Computed values

At the DFT-PBEsol level, Li6S2Se (space group I4/mmm) shows a bulk modulus of 40 GPa. According to rVV10, Ti3S5Se (space group R3, No. 146) has a bulk modulus of 41 GPa. At the DFT-r2SCAN level, ScNi4In (space group Cmmm, No. 65) shows a cell parameter a of 4.816 Å, a b-axis lattice constant of 8.750 Å, a unit-cell edge length c of 4.061 Å, a density of 7.656 g/cm³, a mean nearest-neighbor separation of 2.475 Å and a mean separation ⟨d⟩ between indium and its 8 closest neighbors of 2.564 Å. At the SCAN level, AuPbBi (space group F-43m, No. 216) (using the AuSnBi cell parameters) shows a density of states N(E) averaged over approximately EF ± 0.2 eV of 0.338 states/eV per atom and a mean carrier speed at the Fermi energy of 8.382 10⁵ m/s. At the DFT-HSE06 level, Zr2MgAl (space group Cmmm) (remark: doubtful: it includes the strain energy of another functional's geometry) shows a formation energy of -0.19 eV/atom. At the SevenNet-l3i5 (machine-learned potential) level, SrIn2SnO6 (space group R3, No. 146) shows a bulk modulus of 127 GPa. According to DFT (LDA), Ti3Al5 (space group Cmmm, No. 65) has a density of states N(E) averaged over approximately EF ± 0.2 eV of 0.689 states/eV per atom. At the DFT-PBEsol level, Nb2Pt (space group I4/mcm) (remark: without LO-TO splitting) shows a highest Γ-point phonon frequency of 268 1/cm.